Calculated properties

According to HSE, C on O's site with added F near the interface of amorphous SiO2 on amorphous InGaZnO4 (model 2) (6.6 Å into the amorphous InGaZnO4 from interface 1) (remark: one site in one model; includes a wider rearrangement of the stack; an unsure charge correction; not checked against measurements) has an E_b (positive if bound) vs. interstitial F 7.0 Å into amorphous InGaZnO4, E_F at the valence band maximum of amorphous InGaZnO4 of 0.44 eV and a binding energy (positive if bound) relative to interstitial F 7.0 Å into the amorphous InGaZnO4, Fermi level at mid-gap of amorphous InGaZnO4 of 0.44 eV.